Calculated properties

[a mean-field microkinetic model on optB88-vdW//rev-vdW-DF2 (worse than guessing on published processes)] thermal ALD of Ir on Ir(100) from Ir(MeCp)(chd), then NH3, doses: 10 Pa for 2 s then 100 Pa for 10 s, with 5 s purges, chd: 1,3-cyclohexadiene (remark: this model missed its lab check; depends on steps whose barriers are unknown; the precursor already loosens a ligand as it lands; the model has no sink for the precursor's carbon, so any that stays limits growth; self-limited growth, with solid C favoured): net growth per cycle (GPC) of Ir at 400 °C = 1.4 atoms/nm²